Simulation summary

At the HISS level, the (11-20) surface of Cd2Zn2S3Se (R3m) (4.0 Å film) shows an ionization energy of 6.95 eV.